harmonic transition-state theory on RPBE//rev-vdW-DF2 gives the surface reaction Si2H6* → SiH3SiH2* + H* over Ru(0001) in the presence of 1.9 adsorbed acac groups per nm² (1.59 nm² cell, acac: acetylacetonate) (remark: an adsorbate has partly split; an adsorbed state may be short-lived) a log10 of the site-normalized backward rate constant in s⁻¹ at unit coverages, 300 °C of 10.8.
harmonic transition-state theory on optB88-vdW//rev-vdW-DF2 gives MoF6_ads + BH2_ads → MoF5_ads + BH2F_ads over Mo(321) (remark: the same calculation in rev-vdW-DF2 missed its lab check on barriers; a lower path, on which other bonds change too, may exist; only an estimate, as no saddle converged; a reactant or product has no intact minimum) a log10 of the site-normalized backward rate constant in s⁻¹ at unit coverages, 300 °C of -7.6.
harmonic transition-state theory on RPBE//rev-vdW-DF2 predicts that the surface reaction Al(CH3)2Cl(ads) + CuI(ads) → Al(CH3)2ClI(ads) + Cu(ads) on Al-terminated θ-CuAl2(001) (remark: the surface itself rearranges; only an estimate, as no saddle converged) has a log10 of the site-normalized backward rate constant in s⁻¹ at unit coverages, 300 °C of 7.7.
harmonic transition-state theory on rev-vdW-DF2 gives the reaction MoO2Br2* + Si* → MoO2Br* + SiBr* on Si-terminated tetragonal MoSi2(112) precovered with 12.1 O per nm² (1.24 nm² cell) (remark: this method missed its lab check on clean surfaces' barriers; the surface itself rearranges; the layer has a lower arrangement that the search missed; the barrier may be too high, as the path starts above the reactants' lowest state; the saddle has no imaginary mode on a rigid slab; the layer rearranges into a higher form than its reference, and a lower one may exist; may include a further rebuilding of the surface) a log10 of the site-normalized backward rate constant in s⁻¹ at unit coverages, 300 °C of -14.1.
harmonic transition-state theory on optB88-vdW//rev-vdW-DF2 predicts that bond scission in Mo(NH2)(CO)3* to give Mo(NH2)(CO)2* and CO* on a β-Mo2N(001) slab terminated by Mo and N atoms (remark: the same calculation in rev-vdW-DF2 missed its lab check on barriers; the surface itself rearranges) has a log10 of the site-normalized backward rate constant in s⁻¹ at unit coverages, 300 °C of 4.2.
harmonic transition-state theory on optB88-vdW//rev-vdW-DF2 predicts that the reaction SiClI2* → SiI2* + Cl* on Si-terminated C49-TiSi2(021) (axes a < c < b) (remark: the same calculation in rev-vdW-DF2 missed its lab check on barriers; an adsorbate has partly split; the barrier may be far too high, as the path may not begin at the reactant's lowest pose) has a log10 of the site-normalized backward rate constant in s⁻¹ at unit coverages, 300 °C of 2.5.